DFT results

According to optB86b-vdW, the (110) AuAgSb surface (F-43m) (13.6 Å film) has a mean density of states in a window of roughly ±0.2 eV centred on EF of 0.393 states/eV per atom. At the LDA level, the (001) NiSbTe surface (P213) (6.3 Å film) shows a mean density of states in a window of roughly ±0.2 eV centred on EF of 0.816 states/eV per atom. At the HSE06 level, a slab cut parallel to the (11-20) plane of W2C (about 10 Å thick, with V for the outermost W) shows a mean density of states in a window of roughly ±0.2 eV centred on EF of 0.341 states/eV per atom, a spin polarisation of the electronic states near the Fermi level of 1.86 % and a maximum local spin moment of 1.386 Bohr magnetons. According to r2SCAN+rVV10, the (110) VFeGa surface (I4mm) (6.0 Å film) has a mean density of states in a window of roughly ±0.2 eV centred on EF of 1.058 states/eV per atom. According to LDA, the (110) Sc2SiSe surface (Cmcm) (7.6 Å film) has a mean density of states in a window of roughly ±0.2 eV centred on EF of 0.838 states/eV per atom. According to r2SCAN+D3(BJ), OsOCl2 (Immm) has a mean density of states in a window of roughly ±0.2 eV centred on EF of 0.217 states/eV per atom and an average Fermi velocity of 8.231 10⁵ m/s. At the HLE17 level, the (100) surface of ZrTaC2 (P4/nmm) (9.6 Å film) (remark: doubtful) shows a mean density of states in a window of roughly ±0.2 eV centred on EF of 0.395 states/eV per atom. At the HSE06 level, the (100) Ta3Mo surface (Pmma) (6.9 Å film) shows a mean density of states in a window of roughly ±0.2 eV centred on EF of 0.857 states/eV per atom.